With PBEsol, we obtain for PdAu3Sn6 (space group P3m1, trigonal) (-2.4% (0001) biaxial strain, out-of-plane dimension fixed) (remark: doubtful: the average over energy may be far from the value at the Fermi level itself, and can even change the other way) a density of states within about 0.2 eV of the Fermi level of 0.402 states/eV per atom.
Calculations on Fe5Mn6Ge (space group Immm, orthorhombic) with r2SCAN yield a calculated band gap of 0.0 eV.
Calculations on Li2TaO3 (space group C2/m, monoclinic) (Imm2-ordered) with r2SCAN yield a density of states within about 0.4 eV of the Fermi level of 0.173 states/eV per atom and an energy relative to the C2/m order of -5.006 meV/atom.
With r²SCAN+rVV10, we obtain for Nb4W2CoNi (space group R-3m) (-1% biaxial strain in the (0001) plane) a net moment of 0.3 μB/atom.
With rMS-RPBEl, we obtain for Mn2Pt10AsP (space group I4/mmm, tetragonal) (spin-polarized, FM) a net moment of 0.7 μB/atom.
Calculations on TiNi3Ge2 (space group P6_3/mmc, hexagonal) ([0001] axis strained uniaxially by -2.4%) with r2SCAN yield a mean transverse strain of 0.583 %.
Calculations on dimagnesium tricarbide (Mg2C3) (space group Pnnm, orthorhombic) ((001)-plane biaxial strain: -1%) with r2SCAN (remark: doubtful) yield a hole mass (harmonic mean over directions) of 1.266 m_e.
Calculations on CsNiIrCl6 (space group P312, trigonal) with PBEsol (remark: doubtful) yield a hole mass (harmonic mean over directions) of 3.231 m_e.
With SevenNet-0 (machine-learned potential), we obtain for VCo4Ga3 (space group Cmcm, orthorhombic) (5 GPa) a volume of 12 Å³/atom.
Calculations on Cu2C3S3 (space group P-1, triclinic) with r2SCAN yield a volume of 15 Å³/atom.
Calculations on Ta3Co7FeAl (space group P3m1, trigonal) with AM05 (remark: doubtful: it includes the strain energy of another functional's geometry) yield an energy of formation of -0.2 eV/atom.
With LDA, we obtain for Ta3Os (space group Pm-3n) (-1.5% uniaxial strain along [110]) a density of states within about 0.2 eV of the Fermi level of 0.590 states/eV per atom.
With DD-RSH-CAM, we obtain for carbon disulphide (CS2) (space group Pnma, orthorhombic) (2 GPa) a calculated smallest direct gap of 4.809 eV.
Calculations on MgZnSiAl2 (space group I4mm, tetragonal) ([110] axis strained uniaxially by +3%) with TASK yield a reflectance at 589 nm of 38.26 %, a refractive index at 589 nm of 3.859, an extinction coefficient at 589 nm of 1.180, a refractive index at 193 nm of 0.568 and an extinction coefficient at 193 nm of 2.478.
With HSE06, we obtain for CsRb3Cd4O2S4 (space group P1, triclinic) a calculated band gap of 2.8 eV.
Calculations on VTi2S2Se4 (space group P3m1) (on the lattice of TaTi2S2Se4) with HSE06+D3(BJ) yield a calculated band gap of 0.0 eV.
Calculations on KGaGeO4 (space group I-4) with r2SCAN (remark: without LO-TO splitting) yield a top optical phonon of 876 cm-1.
Calculations on NaTlAs (space group C2/m, monoclinic) with PET-MAD-S 1.6 (machine-learned potential) yield a lowest optical phonon at the zone centre (negative if imaginary) of 39.99 cm⁻¹.
With r²SCAN+rVV10, we obtain for Tl2AsGeH (space group P2_1/m, monoclinic) a volume of 23 Å³/atom.
Calculations on Cd4Bi2O (space group I4/mmm, tetragonal) with vdW-DF-C09 yield an energy of formation of -0.2 eV/atom.
Calculations on Pt3Te2 (space group R32, rhombohedral) (+1.5% (11-20) biaxial strain, out-of-plane dimension fixed) with r2SCAN yield a density of states within about 0.2 eV of the Fermi level of 0.313 states/eV per atom, an energy relative to the unstrained cell of 7.328 meV/atom and a mean in-plane stress, positive in tension of 3.555 GPa.
With PBEsol, we obtain for In3Al2P3Sb2 (space group Imm2, orthorhombic) ([100] axis strained uniaxially by +1%) a volume of 27 Å³/atom.
With PBEsol+SOC, we obtain for Y4Co3Pt (space group P4/mmm, tetragonal) a net moment of 0.2 μB/atom.
With r2SCAN, we obtain for CdMgSeTe (space group Pmn2_1, orthorhombic) (cell parameters taken from HgMgSeTe) a hole mass (harmonic mean over directions) of 0.514 m_e, a shear modulus (Hill average) of 15.68 GPa, a Young's modulus (Hill average) of 41.93 GPa, a Poisson's ratio (Hill average) of 0.337 and a longitudinal speed of sound in a polycrystal of 3.711 km/s.